Calculated properties

According to r2SCAN+D3(BJ), Bi₄As₂Se₃ (P3̄m1, trigonal) (under uniaxial strain of -3% in the [11̄00] direction, other dimensions fixed) (remark: without LO-TO splitting) has an ω_max(Γ) of 187 1/cm.
At the HISS level, SrAl₂HfO₆ (R3, rhombohedral) shows a calculated minimum vertical band gap of 7.423 eV, an isotropic shear modulus μ (Hill approximation) of 106.3 GPa, a Hill-averaged Young's modulus of 266.3 GPa, a C11 of 391.8 GPa, a C12 of 148.3 GPa and a C13 of 72.49 GPa.
According to SG4, Zn₂SnSe₄ (I4̄2m, tetragonal) has an E_form of -0.48 eV/atom.
According to LDA, NaAgS (Cmme, orthorhombic) has an effective mass of electrons of 0.34 m_0.